{"formula": "monoclinic hafnium(IV) oxide", "case": "vacancy–S defect pair (V_O–S_O), on the O site with 3 Hf neighbours at a mean 2.08 Å and the O site with 3 Hf neighbours at a mean 2.08 Å, net spin 1 μB at charge -1 and 0 μB at charge -2", "xc": "HSE06", "remark": "it has rearranged away from the named sites; one charge is never the lowest (negative U); the host also self-traps holes; such values missed their lab check", "emission linewidth at 0 K for hole capture by the -2 charge state [eV]": 0.44}
{"formula": "beta-trisilicon tetranitride", "case": "vacancy–C defect pair (V_N–C_Si), on the N site with 3 Si neighbours at a mean 1.73 Å, net spin 1 μB at charge +2 and 0 μB at charge +1", "xc": "DD-r2SCAN", "remark": "one charge is never the lowest (negative U); such values missed their lab check", "emission bandwidth at 0 K for electron capture by a center of charge +2 [eV]": 0.67}
{"formula": "4H-SiC", "sg": "P63mc", "case": "Cl on C's site next to interstitial F, on the hexagonal site of C, net spin 1 μB at charge +1 and 0 μB at charge 0", "xc": "r2SCAN", "remark": "depends on the cell's size; such values missed their lab check", "emission linewidth at 0 K for hole capture by the 0 charge state [eV]": 0.41}
{"formula": "aluminium nitride", "case": "vacancy–Ga defect pair (V_N–Ga_Al), net spin 1 μB at charge 0 and 0 μB at charge -1, in a metastable form at charge 0", "xc": "r2SCAN", "remark": "a lower electronic state was found; such values missed their lab check", "emission linewidth at 0 K for hole capture by the -1 charge state [eV]": 0.52}
{"formula": "carbon", "sg": "Fd3̄m", "case": "vacancy–O defect pair (V_C–O_C), net spin 1 μB at charge +1 and 2 μB at charge 0", "xc": "r2SCAN", "remark": "may be a broken-symmetry spin state; such values missed their lab check", "emission bandwidth at 0 K for electron capture by a center of charge +1 [eV]": 0.20, "emission linewidth at 0 K for hole capture by the 0 charge state [eV]": 0.23}
{"formula": "ZnTe", "sg": "F-43m", "case": "interstitial H, net spin 0 μB at charge +1 and 1 μB at charge 0", "xc": "r2SCAN", "remark": "one charge is never the lowest (negative U); such values missed their lab check", "emission linewidth at 0 K for hole capture by the 0 charge state [eV]": 0.21}
{"formula": "wurtzite GaN", "sg": "P63mc", "case": "In on Ga's site next to a vacancy of Ga, net spin 2 μB at charge -1 and 1 μB at charge -2, in a metastable form at charge -2", "xc": "HSE06", "remark": "such values missed their lab check", "emission linewidth at 0 K for hole capture by the -2 charge state [eV]": 0.34}
{"formula": "α-aluminum(III) oxide", "sg": "R3̄c", "case": "La on the Al site (La_Al), net spin 2 μB at charge +2 and 1 μB at charge +1", "xc": "DD-r2SCAN", "remark": "such values missed their lab check", "emission bandwidth at 0 K for electron capture by a center of charge +2 [eV]": 0.81}
{"formula": "zinc monoxide", "case": "vacancy–N defect pair (V_Zn–N_O), net spin 2 μB at charge -1 and 1 μB at charge -2", "xc": "HISS", "remark": "one charge is never the lowest (negative U); such values missed their lab check", "emission linewidth at 0 K for hole capture by the -2 charge state [eV]": 0.40}
{"formula": "beta-Ga2O3", "sg": "C2/m", "case": "Pd on Ga's site, on the Ga site with 6 O neighbours at a mean 2.00 Å, net spin 1 μB at charge 0 and 2 μB at charge -1", "xc": "r2SCAN", "remark": "the host also self-traps holes; such values missed their lab check", "emission linewidth at 0 K for hole capture by the -1 charge state [eV]": 0.52}
{"formula": "bixbyite In2O3", "sg": "Ia-3", "case": "Ga on In's site next to a vacancy of In, on the In site with 6 O neighbours at a mean 2.19 Å and the In site with 6 O neighbours at a mean 2.19 Å, net spin 2 μB at charge +1 and 1 μB at charge 0", "xc": "DD-r2SCAN", "remark": "the same atoms are lower as another defect; such values missed their lab check", "emission bandwidth at 0 K for electron capture by a center of charge +1 [eV]": 0.49}
{"formula": "monoclinic zirconium(IV) oxide", "sg": "P2₁/c", "case": "C on the O site (C_O), on the O site with 3 Zr neighbours at a mean 2.09 Å, net spin 2 μB at charge +2 and 1 μB at charge +1, in a metastable form at charge +1", "xc": "r2SCAN", "remark": "one charge is never the lowest (negative U); the spin is unsure; the host also self-traps holes; such values missed their lab check", "emission linewidth at 0 K for hole capture by the +1 charge state [eV]": 0.52}
{"formula": "elemental silicon", "case": "O–N defect pair (Oᵢ–N_Si), net spin 1 μB at charge 0 and 0 μB at charge -1", "xc": "HSE06", "remark": "such values missed their lab check", "emission linewidth at 0 K for hole capture by the -1 charge state [eV]": 0.20}
{"formula": "α-quartz silicon(IV) oxide", "sg": "P3₂21", "case": "P–B defect pair (P_Si–B_Si), net spin 1 μB at charge +1 and 0 μB at charge 0, in a metastable form at charge 0", "xc": "DD-r2SCAN", "remark": "such values missed their lab check", "emission bandwidth at 0 K for electron capture by a center of charge +1 [eV]": 0.67}
{"formula": "gallium monoarsenide", "case": "Bi on the Ga site (Bi_Ga), net spin 0 μB at charge +2 and 1 μB at charge +1", "xc": "DD-r2SCAN", "remark": "such values missed their lab check", "emission bandwidth at 0 K for electron capture by a center of charge +2 [eV]": 0.13}
{"formula": "hafnium zirconate", "sg": "Pc", "case": "Sb on the Hf site (Sb_Hf), net spin 0 μB at charge +1 and 1 μB at charge 0", "xc": "HISS", "remark": "one charge is never the lowest (negative U); the host also self-traps holes; such values missed their lab check", "emission linewidth at 0 K for hole capture by the 0 charge state [eV]": 0.59}
{"formula": "rutile titanium(IV) oxide", "sg": "P4₂/mnm", "case": "Cr on the Ti site (Cr_Ti), net spin 2 μB at charge 0 and 3 μB at charge -1", "xc": "r2SCAN", "remark": "depends on the cell's size; such values missed their lab check", "emission bandwidth at 0 K for electron capture by a center of charge 0 [eV]": 0.49}